DFT results

- N(CH3)2 overlayer on Al-terminated D023-ZrAl3(110), A = 1.47 nm²: r²SCAN+rVV10//rev-vdW-DF2 (remark: not checked against measurements; the surface itself rearranges; may be far too high, as forms that rebuild the surface were set aside) integral formation energy per adsorbate at 6.8 nm⁻² coverage, vs. CH4(g), NH3(g) and H2(g) 1.92 eV
- an adlayer of Me-amd on Co/Si-terminated CoSi2(110), 1.62 nm² cell, Me-amd: N,N'-dimethylacetamidinate: RPBE//rev-vdW-DF2 (remark: not checked against measurements; a forced packing, past saturation) integral formation energy per adsorbate at 4.3 nm⁻² coverage, vs. CH4(g), NH3(g) and H2(g) 6.76 eV, integral formation energy per adsorbate at 4.9 nm⁻² coverage, vs. CH4(g), NH3(g) and H2(g) 7.50 eV